First-principles data

Tl2BaS2 (space group R-3m), carriers: holes by a calculation of masses (PBEsol's bands fitted to HSE06's, with spin-orbit coupling) -> assured valence-band Fermi surface complexity factor N$_v$*K* from HSE06 0.9, smallest HSE06-calculated vertical energy distance from the hole band to the next band near the VB edge 1.23 eV
molybdenum(IV) sulfide (MoS$_2$) (space group P6$_3$/mmc) by a calculation of masses (PBEsol's bands fitted to HSE06's, with spin-orbit coupling) -> assured valence-band Fermi surface complexity factor N$_v$*K* from HSE06 1, assured HSE06 hole DOS effective mass 0.62 m0
BaSrZnN$_2$ (space group P4/mmm), carriers: both by HSE06 -> assured valence-band Fermi surface complexity factor N$_v$*K* from HSE06 2, smallest HSE06-calculated vertical energy distance from the hole band to the next band near the VB edge 0.13 eV, HSE06-calculated contrast of electron vs. hole directions 32, average effective mass of the heavier carrier (HSE06) 1.00 m0
LiAsTe2 (space group R-3m), carriers: holes by a calculation of masses (PBEsol's bands fitted to HSE06's, with spin-orbit coupling) -> assured valence-band Fermi surface complexity factor N$_v$*K* from HSE06 10.7, smallest HSE06-calculated vertical energy distance from the hole band to the next band near the VB edge 0.44 eV